Relaxed structures from a DFT study of these cases:
- TiI4 adsorbed on a full inhibitor layer of (dimethylamino)trimethylsilane (bound by SiMe3(NMe2) + H* → SiC3H9* + C2H7N; 2.8 per nm²) on amorphous SiO2 with 4.1 OH per nm²
- the reaction O-H* + TiI4 → O-TiI3* + HI at a full inhibitor layer of (dimethylamino)trimethylsilane (bound by SiMe3(NMe2) + H* → SiC3H9* + C2H7N; 2.8 per nm²) on amorphous SiO2 with 4.1 OH per nm²
- the reaction O-[C3H9Si]* + TiI4 → O-TiI3* + [C3H9Si]I at a full inhibitor layer of (dimethylamino)trimethylsilane (bound by SiMe3(NMe2) + H* → SiC3H9* + C2H7N; 2.8 per nm²) on amorphous SiO2 with 4.1 OH per nm²
- TiI4 adsorbed on a full inhibitor layer of (dimethylamino)trimethylsilane (bound by SiMe3(NMe2) + H* → SiC3H9* + C2H7N; 2.8 per nm²), less one molecule per cell, on amorphous SiO2 with 4.1 OH per nm²
- the reaction O-H* + TiI4 → O-TiI3* + HI at a full inhibitor layer of (dimethylamino)trimethylsilane (bound by SiMe3(NMe2) + H* → SiC3H9* + C2H7N; 2.8 per nm²), less one molecule per cell, on amorphous SiO2 with 4.1 OH per nm²
- the reaction O-[C3H9Si]* + TiI4 → O-TiI3* + [C3H9Si]I at a full inhibitor layer of (dimethylamino)trimethylsilane (bound by SiMe3(NMe2) + H* → SiC3H9* + C2H7N; 2.8 per nm²), less one molecule per cell, on amorphous SiO2 with 4.1 OH per nm²

They can include metastable forms and reference structures, such as a clean host or a free molecule. Learned potentials proposed many of the starting structures, and made any amorphous part.

A slab (C9H36O60Si32), relaxed in r2SCAN+rVV10 with the first 34 atoms held:
137
Lattice="12.0481 0 0 -0.1842 12.0409 0 0 0 27.5" pbc="T T F"
H 6.495 8.504 6
H 1.397 2.37 6.221
H 5.891 4.253 6.189
H 11.44 11.547 6.235
O 0.269 11.591 6.618
O 0.771 2.226 6.933
O 8.161 3.645 7.092
H 10.633 4.226 7.212
Si 6.606 3.958 7.436
Si 6.571 8.685 7.449
Si 0.771 0.764 7.654
O 7.192 10.182 7.743
H 2.94 4.14 7.884
Si 9.444 3.98 8.027
O 5.941 2.668 8.148
O 7.549 7.546 8.092
O 5.076 8.57 8.086
O 2.237 0.405 8.21
O 6.488 5.182 8.481
O 9.145 0.083 8.704
O 11.695 0.874 8.784
O 9.067 5.368 8.81
O 3.884 10.753 8.875
O 9.703 2.679 8.951
Si 7.654 6.183 8.968
Si 7.948 10.878 9
Si 3.326 0.06 9.347
Si 10.2 1.178 9.301
Si 4.285 9.267 9.312
O 8.806 9.659 9.647
O 2.968 8.441 9.835
O 6.863 11.426 10.101
O 5.329 9.28 10.562
O 2.308 11.819 10.685
Si 3.012 4.301 9.327
O 3.035 5.896 9.452
O 4.471 1.161 9.662
Si 5.356 2.516 9.656
O 4.373 3.74 9.991
O 1.796 3.609 10.148
O 7.304 6.446 10.52
Si 2.861 7.02 10.568
O 6.542 2.637 10.759
O 10.34 1.102 10.907
Si 9.204 9.475 11.216
O 1.414 6.776 11.261
O 10.686 10.01 11.507
O 11.74 3.277 11.564
O 4.136 7.035 11.584
O 9.043 3.188 11.749
Si 1.309 3.322 11.668
O 9.008 7.959 11.718
Si 7.113 11.48 11.715
Si 10.452 2.375 11.917
Si 4.976 8.401 11.92
Si 7.602 2.464 11.965
Si 7.665 7.078 11.954
Si 1.995 0.29 12.13
O 7.906 0.882 12.071
O 8.196 10.369 12.093
O 1.969 1.924 12.205
O 0.311 11.824 12.374
O 6.414 7.967 12.511
O 1.728 4.579 12.639
Si 1.195 6.125 12.735
Si 11.379 10.633 12.828
O 5.897 11.242 12.761
O 3.987 9.259 12.869
O 7.979 5.938 13.051
O 11.739 6.122 13.338
O 2.74 11.621 13.259
O 10.689 1.873 13.424
O 7.067 2.873 13.441
O 0.182 9.388 13.422
O 1.951 7.219 13.687
O 10.304 11.31 13.856
Si 3.356 10.282 13.952
Si 1.141 8.479 14.363
Si 5.916 11.342 14.402
Si 10.207 0.757 14.491
Si 8.413 6.053 14.607
H 4.301 3.607 14.749
O 6.07 0.864 14.804
O 8.66 1.136 14.828
Si 7.261 1.947 14.773
O 9.737 6.979 14.753
H 1.92 1.738 14.95
H 5.22 5.108 14.942
Si 11.282 6.516 14.873
O 2.275 9.503 14.884
O 4.525 10.739 14.953
O 7.141 10.575 15.092
H 0.857 3.142 15.155
O 8.868 4.622 15.225
O 7.159 6.72 15.387
O 0.146 7.756 15.423
C 4.654 4.343 15.477
C 1.402 2.358 15.686
H 8.194 4.064 15.666
O 11.015 0.867 15.861
H 10.7 4.684 15.862
H 3.771 4.825 15.905
O 11.47 5.275 15.89
O 7.062 2.899 16.072
H 9.394 8.731 16.072
H 7.325 7.243 16.175
H 2.166 2.851 16.29
H 9.976 10.343 16.447
H 5.778 8.481 16.576
H 1.267 11.226 16.558
C 9.251 9.58 16.738
Si 7.532 10.267 16.685
Si 0.268 1.352 16.76
Si 5.673 3.534 16.801
H 4.421 1.389 16.94
H 8.454 0.487 17.416
C 6.241 9.084 17.36
C 0.932 11.859 17.383
H 6.703 0.304 17.589
C 4.711 2.178 17.638
H 7.005 5.444 17.636
C 7.476 11.832 17.693
H 11.189 3.286 17.835
H 9.499 9.266 17.756
H 5.43 9.649 17.826
H 1.998 0.072 17.978
H 0.265 11.263 18.011
H 3.796 2.603 18.061
C 6.325 4.717 18.079
H 6.647 8.417 18.127
C 11.649 2.357 18.179
H 5.27 1.729 18.462
H 5.51 5.269 18.553
H 10.898 1.791 18.736
H 7.6 11.582 18.751
H 0.398 2.628 18.876
H 6.867 4.179 18.861

A slab (C9H36I4O60Si32Ti), relaxed in r2SCAN+rVV10 with the first 34 atoms held:
142
Lattice="12.0481 0 0 -0.1842 12.0409 0 0 0 30" pbc="T T F"
H 6.495 8.504 6
H 1.397 2.37 6.221
H 5.891 4.253 6.189
H 11.44 11.547 6.235
O 0.269 11.591 6.618
O 0.771 2.226 6.933
O 8.161 3.645 7.092
H 10.633 4.226 7.212
Si 6.606 3.958 7.436
Si 6.571 8.685 7.449
Si 0.771 0.764 7.654
O 7.192 10.182 7.744
H 2.94 4.14 7.884
Si 9.444 3.98 8.027
O 5.941 2.668 8.148
O 7.549 7.546 8.092
O 5.076 8.57 8.086
O 2.237 0.405 8.21
O 6.488 5.182 8.481
O 9.145 0.083 8.704
O 11.695 0.874 8.784
O 9.067 5.368 8.81
O 3.884 10.753 8.875
O 9.703 2.679 8.951
Si 7.654 6.183 8.968
Si 7.948 10.878 9.001
Si 3.326 0.06 9.346
Si 10.2 1.178 9.301
Si 4.285 9.267 9.312
O 8.806 9.659 9.647
O 2.968 8.441 9.835
O 6.863 11.426 10.101
O 5.329 9.28 10.562
O 2.308 11.819 10.685
Si 3.006 4.309 9.331
O 2.999 5.903 9.484
O 4.467 1.166 9.662
Si 5.355 2.52 9.658
O 4.373 3.749 9.987
O 1.791 3.618 10.152
O 7.347 6.447 10.536
Si 2.839 7.032 10.598
O 6.544 2.638 10.761
O 10.357 1.112 10.906
Si 9.225 9.486 11.203
O 1.401 6.786 11.332
O 10.708 10.054 11.417
O 11.757 3.296 11.601
O 4.126 7.046 11.601
O 9.056 3.19 11.734
Si 1.328 3.343 11.682
O 9.044 7.977 11.733
Si 7.128 11.477 11.708
Si 10.465 2.381 11.923
Si 4.985 8.405 11.925
Si 7.616 2.465 11.96
Si 7.704 7.086 11.976
Si 2.023 0.326 12.127
O 7.912 0.88 12.07
O 8.219 10.375 12.084
O 2.009 1.957 12.208
O 0.331 11.883 12.37
O 6.425 7.957 12.511
O 1.774 4.59 12.658
Si 11.399 10.667 12.743
O 5.908 11.202 12.734
Si 1.23 6.124 12.817
O 3.993 9.269 12.87
O 8.054 5.979 13.094
O 2.802 11.683 13.236
O 0.239 9.412 13.258
O 10.692 1.855 13.422
O 7.102 2.875 13.438
O 11.834 6.006 13.576
O 1.952 7.279 13.724
O 10.286 11.279 13.763
Si 3.387 10.335 13.929
H 4.53 3.209 14.313
Si 1.151 8.591 14.303
Si 5.956 11.316 14.373
Si 10.221 0.705 14.457
O 6.12 0.841 14.728
H 5.046 4.848 14.731
Si 8.488 5.905 14.653
Si 7.296 1.938 14.766
O 2.254 9.623 14.847
O 8.7 1.133 14.856
O 9.795 6.842 14.934
O 4.559 10.741 14.943
Si 11.371 6.591 15.037
H 0.519 3.264 15.127
C 4.553 3.952 15.115
O 8.954 4.422 15.102
O 7.176 10.544 15.056
H 3.518 4.203 15.346
H 1.751 2.016 15.373
O 0.092 7.999 15.379
O 7.236 6.464 15.526
H 8.321 3.976 15.692
O 11.111 0.677 15.781
C 1.04 2.673 15.885
O 6.993 2.837 16.085
H 9.377 8.66 16.204
O 11.847 5.695 16.328
H 7.456 6.739 16.423
H 9.959 10.308 16.431
H 1.614 3.361 16.508
H 5.985 8.295 16.501
H 4.35 0.99 16.568
Si 5.429 3.256 16.601
Si 7.507 10.229 16.664
C 9.228 9.573 16.777
Si 11.869 1.667 16.871
I 3.198 6.894 16.91
H 10.199 3.472 16.994
C 4.477 1.805 17.28
C 6.212 9.034 17.271
H 8.364 0.459 17.393
H 3.48 2.172 17.547
H 5.282 9.562 17.492
H 6.619 0.245 17.558
H 1.188 11.918 17.57
C 10.538 2.689 17.675
Ti 0.843 6.311 17.676
C 7.399 11.791 17.671
H 6.107 5.377 17.761
H 9.454 9.359 17.825
H 9.683 2.056 17.924
C 5.667 4.418 18.032
C 0.667 0.539 18.081
H 4.923 1.409 18.195
H 6.524 8.512 18.18
H 4.706 4.615 18.513
H 10.875 3.169 18.594
H 11.799 11.952 18.597
H 7.524 11.548 18.73
H 1.22 1.099 18.839
H 6.3 3.93 18.78
H 8.246 4.798 18.863
I 9.121 6.158 18.914
I 0.103 8.421 18.953
I 1.304 4.56 19.506

A slab (C9H35I3O60Si32Ti), relaxed in r2SCAN+rVV10 with the first 34 atoms held:
140
Lattice="12.0481 0 0 -0.1842 12.0409 0 0 0 30" pbc="T T F"
H 6.495 8.504 6
H 1.397 2.37 6.221
H 5.891 4.253 6.189
H 11.44 11.547 6.235
O 0.269 11.591 6.618
O 0.771 2.226 6.933
O 8.161 3.645 7.092
H 10.633 4.226 7.212
Si 6.606 3.958 7.436
Si 6.571 8.685 7.449
Si 0.771 0.764 7.654
O 7.192 10.182 7.744
H 2.94 4.14 7.884
Si 9.444 3.98 8.027
O 5.941 2.668 8.148
O 7.549 7.546 8.092
O 5.076 8.57 8.086
O 2.237 0.405 8.21
O 6.488 5.182 8.481
O 9.145 0.083 8.704
O 11.695 0.874 8.784
O 9.067 5.368 8.81
O 3.884 10.753 8.875
O 9.703 2.679 8.951
Si 7.654 6.183 8.968
Si 7.948 10.878 9.001
Si 3.326 0.06 9.346
Si 10.2 1.178 9.301
Si 4.285 9.267 9.312
O 8.806 9.659 9.647
O 2.968 8.441 9.835
O 6.863 11.426 10.101
O 5.329 9.28 10.562
O 2.308 11.819 10.685
Si 3.004 4.309 9.333
O 2.986 5.901 9.499
O 4.468 1.167 9.663
Si 5.356 2.521 9.66
O 4.373 3.751 9.985
O 1.79 3.61 10.152
O 7.327 6.455 10.525
Si 2.838 7.037 10.608
O 6.542 2.641 10.77
O 10.354 1.109 10.904
Si 9.223 9.481 11.203
O 1.41 6.798 11.362
O 10.713 10.03 11.413
O 11.763 3.286 11.61
O 4.127 7.053 11.607
O 9.06 3.189 11.737
Si 1.334 3.337 11.684
O 9.035 7.97 11.729
Si 7.131 11.479 11.71
Si 10.467 2.373 11.924
Si 4.986 8.412 11.929
Si 7.619 2.465 11.964
Si 7.691 7.084 11.964
Si 2.017 0.327 12.123
O 7.922 0.881 12.064
O 8.221 10.375 12.085
O 2.026 1.957 12.21
O 0.31 11.916 12.331
O 6.426 7.964 12.513
O 1.785 4.583 12.657
Si 11.429 10.662 12.715
Si 1.242 6.112 12.837
O 5.918 11.224 12.754
O 4.001 9.28 12.877
O 8.028 5.946 13.054
O 0.359 9.45 13.175
O 2.766 11.666 13.248
O 10.686 1.836 13.418
O 7.117 2.862 13.453
O 11.836 5.988 13.579
O 1.968 7.243 13.774
O 10.317 11.245 13.758
Si 3.384 10.334 13.943
Si 1.173 8.593 14.276
Si 10.239 0.674 14.448
Si 5.956 11.328 14.395
H 4.348 3.52 14.573
Si 8.471 5.941 14.613
O 6.138 0.847 14.784
Si 7.324 1.933 14.784
H 5.24 5.03 14.83
O 9.752 6.924 14.83
O 8.717 1.098 14.861
O 2.282 9.589 14.876
H 0.395 3.311 15.043
Si 11.321 6.652 14.985
O 4.549 10.77 14.952
H 1.69 2.11 15.138
O 8.983 4.494 15.116
O 7.155 10.52 15.081
C 4.66 4.25 15.326
O 0.027 8.06 15.275
O 7.212 6.519 15.457
C 1.009 2.726 15.733
H 8.357 4.006 15.682
H 3.752 4.713 15.725
O 11.149 0.651 15.758
O 7.08 2.869 16.088
H 9.391 8.704 16.174
H 1.616 3.422 16.314
O 11.679 5.779 16.336
H 7.402 6.974 16.281
H 5.825 8.313 16.457
H 9.918 10.344 16.522
H 4.422 1.24 16.685
Si 5.605 3.436 16.705
Si 7.466 10.182 16.688
Si 11.978 1.641 16.795
C 9.207 9.567 16.813
H 10.227 3.353 17.141
C 6.191 8.94 17.272
H 1.43 11.949 17.296
H 8.188 0.454 17.418
C 4.588 2.042 17.406
H 6.468 0.108 17.626
H 3.608 2.448 17.678
C 10.67 2.561 17.75
H 6.615 5.458 17.731
H 5.321 9.463 17.678
C 7.286 11.727 17.71
H 9.43 9.284 17.845
C 0.928 0.519 17.89
H 9.869 1.866 18.019
C 6.045 4.599 18.084
Ti 11.911 6.111 18.076
H 6.578 8.296 18.068
H 5.026 1.619 18.311
H 0.087 11.884 18.444
I 0.783 8.448 18.509
H 1.521 1.081 18.615
H 5.135 4.974 18.56
H 11.038 3.002 18.676
H 6.636 4.088 18.847
H 7.456 11.489 18.765
I 1.586 4.576 19.221
I 9.589 6.057 19.167

A slab (C9H36I4O60Si32Ti), relaxed in r2SCAN+rVV10 with the first 34 atoms held:
142
Lattice="12.0481 0 0 -0.1842 12.0409 0 0 0 30" pbc="T T F"
H 6.495 8.504 6
H 1.397 2.37 6.221
H 5.891 4.253 6.189
H 11.44 11.547 6.235
O 0.269 11.591 6.618
O 0.771 2.226 6.933
O 8.161 3.645 7.092
H 10.633 4.226 7.212
Si 6.606 3.958 7.436
Si 6.571 8.685 7.449
Si 0.771 0.764 7.654
O 7.192 10.182 7.744
H 2.94 4.14 7.884
Si 9.444 3.98 8.027
O 5.941 2.668 8.148
O 7.549 7.546 8.092
O 5.076 8.57 8.086
O 2.237 0.405 8.21
O 6.488 5.182 8.481
O 9.145 0.083 8.704
O 11.695 0.874 8.784
O 9.067 5.368 8.81
O 3.884 10.753 8.875
O 9.703 2.679 8.951
Si 7.654 6.183 8.968
Si 7.948 10.878 9.001
Si 3.326 0.06 9.346
Si 10.2 1.178 9.301
Si 4.285 9.267 9.312
O 8.806 9.659 9.647
O 2.968 8.441 9.835
O 6.863 11.426 10.101
O 5.329 9.28 10.562
O 2.308 11.819 10.685
Si 3.031 4.303 9.325
O 3.086 5.896 9.467
O 4.482 1.152 9.662
Si 5.372 2.504 9.67
O 4.378 3.721 10.001
O 1.784 3.633 10.117
O 7.285 6.455 10.514
Si 2.865 7.025 10.569
O 6.542 2.62 10.811
O 10.316 1.067 10.901
O 1.394 6.791 11.207
Si 9.179 9.453 11.218
O 11.706 3.251 11.507
O 10.655 9.995 11.488
Si 1.272 3.332 11.624
O 4.107 7.064 11.622
O 8.993 7.937 11.723
Si 7.097 11.459 11.729
Si 10.475 2.302 11.93
O 9.057 3.143 11.86
Si 4.96 8.428 11.935
Si 7.594 2.404 12.028
Si 7.639 7.074 11.958
Si 1.937 0.314 12.093
O 7.947 0.84 12.058
O 8.157 10.324 12.103
O 1.943 1.947 12.164
O 0.24 11.865 12.245
O 6.395 7.97 12.52
O 1.636 4.598 12.598
Si 1.115 6.146 12.668
Si 11.408 10.624 12.767
O 5.902 11.293 12.811
O 3.996 9.325 12.871
O 7.919 5.915 13.032
O 11.633 6.223 13.201
O 0.303 9.406 13.256
O 2.609 11.629 13.25
O 10.782 1.807 13.422
O 7.113 2.766 13.534
H 9.31 3.871 13.59
O 1.901 7.166 13.674
Si 3.295 10.331 13.936
O 10.406 11.244 13.891
H 4.589 3.481 14.104
H 3.923 5.122 14.139
Si 1.127 8.477 14.293
Si 10.357 0.699 14.536
O 9.319 4.251 14.481
Si 8.542 5.682 14.51
Si 5.885 11.315 14.469
H 1.184 3.387 14.688
C 4.364 4.329 14.754
Si 11.258 6.523 14.788
O 9.669 6.813 14.843
O 8.809 1.038 14.863
H 2.125 1.909 14.948
Si 7.432 1.89 14.898
H 5.548 7.472 14.909
O 2.273 9.459 14.854
O 4.388 10.926 14.93
O 6.271 0.782 14.979
H 5.3 4.711 15.163
O 6.859 10.245 15.17
O 0.032 7.842 15.306
C 1.755 2.819 15.422
O 7.392 5.709 15.639
H 11.218 4.498 15.66
O 11.765 5.293 15.701
H 4.227 8.32 15.735
O 11.261 0.872 15.838
C 5.237 7.927 15.851
Si 3.148 3.855 16.07
H 1.073 2.54 16.223
O 7.342 2.838 16.203
H 7.427 6.418 16.29
H 2.151 6.045 16.432
H 8.699 8.22 16.421
H 2.077 0.089 16.543
Si 6.407 9.25 16.456
H 5.178 7.125 16.592
H 1.164 10.526 16.606
H 10.332 10.146 16.916
C 2.577 5.289 17.096
C 1.202 11.495 17.1
C 7.957 8.506 17.167
Si 11.744 0.197 17.287
H 4.588 10.599 17.492
I 4.315 2.226 17.631
H 3.399 5.74 17.652
C 10.322 10.919 17.688
H 9.313 11.336 17.74
H 1.798 4.99 17.799
H 7.717 7.638 17.793
H 8.434 9.223 17.834
C 5.578 10.249 17.787
Ti 7.293 3.417 17.899
H 6.178 11.119 18.064
H 1.64 11.336 18.09
I 9.62 4.531 18.17
H 0.372 2.35 18.363
C 11.786 1.497 18.611
H 10.535 10.435 18.644
H 5.467 9.632 18.684
H 10.79 1.874 18.844
I 5.998 5.392 19.063
H 0.144 1.046 19.521
I 7.625 1.449 19.533

A slab (C6H27I3O60Si31Ti), relaxed in r2SCAN+rVV10 with the first 34 atoms held:
128
Lattice="12.0481 0 0 -0.1842 12.0409 0 0 0 30" pbc="T T F"
H 6.495 8.504 6
H 1.397 2.37 6.221
H 5.891 4.253 6.189
H 11.44 11.547 6.235
O 0.269 11.591 6.618
O 0.771 2.226 6.933
O 8.161 3.645 7.092
H 10.633 4.226 7.212
Si 6.606 3.958 7.436
Si 6.571 8.685 7.449
Si 0.771 0.764 7.654
O 7.192 10.182 7.744
H 2.94 4.14 7.884
Si 9.444 3.98 8.027
O 5.941 2.668 8.148
O 7.549 7.546 8.092
O 5.076 8.57 8.086
O 2.237 0.405 8.21
O 6.488 5.182 8.481
O 9.145 0.083 8.704
O 11.695 0.874 8.784
O 9.067 5.368 8.81
O 3.884 10.753 8.875
O 9.703 2.679 8.951
Si 7.654 6.183 8.968
Si 7.948 10.878 9.001
Si 3.326 0.06 9.346
Si 10.2 1.178 9.301
Si 4.285 9.267 9.312
O 8.806 9.659 9.647
O 2.968 8.441 9.835
O 6.863 11.426 10.101
O 5.329 9.28 10.562
O 2.308 11.819 10.685
Si 3.027 4.306 9.328
O 3.05 5.901 9.459
O 4.473 1.161 9.662
Si 5.362 2.512 9.656
O 4.388 3.742 9.994
O 1.811 3.62 10.15
O 7.314 6.45 10.526
Si 2.856 7.023 10.575
O 6.572 2.633 10.741
O 10.339 1.08 10.902
Si 9.185 9.481 11.225
O 1.403 6.776 11.255
O 11.749 3.26 11.533
O 10.661 10.026 11.516
O 4.123 7.048 11.598
Si 1.318 3.326 11.667
O 9.004 7.963 11.737
Si 7.098 11.491 11.714
O 9.077 3.178 11.809
Si 10.491 2.334 11.912
Si 4.967 8.411 11.928
O 7.951 0.875 12.044
Si 7.612 2.444 11.958
Si 7.658 7.089 11.965
Si 1.99 0.296 12.128
O 8.147 10.349 12.096
O 1.977 1.931 12.197
O 0.296 11.847 12.341
O 6.403 7.968 12.525
O 1.69 4.589 12.645
Si 1.161 6.136 12.733
O 5.851 11.351 12.735
Si 11.381 10.652 12.822
O 4.003 9.278 12.887
O 7.948 5.956 13.072
O 11.695 6.146 13.329
O 2.713 11.615 13.259
O 10.737 1.861 13.422
O 7.074 2.87 13.421
O 0.205 9.417 13.4
H 9.342 3.832 13.652
O 1.914 7.226 13.688
O 10.319 11.318 13.862
Si 3.356 10.298 13.967
Si 1.127 8.498 14.367
Si 5.906 11.421 14.385
Si 10.242 0.761 14.514
O 9.323 4.236 14.531
Si 8.594 5.684 14.523
O 8.694 1.147 14.811
Si 7.314 1.991 14.79
O 6.111 0.922 14.853
Si 11.304 6.492 14.901
O 9.706 6.805 14.893
O 2.281 9.499 14.892
O 4.524 10.8 14.946
H 2.006 1.538 14.969
O 7.157 10.607 14.955
H 1.061 3.025 15.121
O 0.091 7.8 15.404
C 1.531 2.215 15.683
H 11.197 4.464 15.738
I 4.24 5.325 15.695
O 7.472 5.687 15.724
H 9.643 9.118 15.68
H 6.29 8.08 15.782
O 11.054 0.89 15.87
O 11.698 5.274 15.886
O 7.179 2.991 16.049
H 7.247 6.563 16.076
H 2.331 2.661 16.281
Si 7.519 10.082 16.498
C 9.324 9.671 16.563
H 9.932 10.576 16.631
H 1.183 11.116 16.629
C 6.422 8.59 16.743
Si 0.331 1.317 16.782
Ti 6.196 4.157 16.97
H 5.416 8.885 17.05
H 9.548 9.056 17.439
C 0.891 11.788 17.439
H 6.795 7.897 17.503
H 7.895 0.266 17.571
C 7.097 11.414 17.722
H 6.049 11.714 17.654
H 11.345 3.337 17.812
H 1.791 12.003 18.022
H 0.194 11.252 18.086
C 11.764 2.392 18.166
I 4.742 2.488 18.323
H 10.991 1.879 18.743
H 7.272 11.065 18.743
H 0.534 2.639 18.848
I 7.419 5.276 18.987
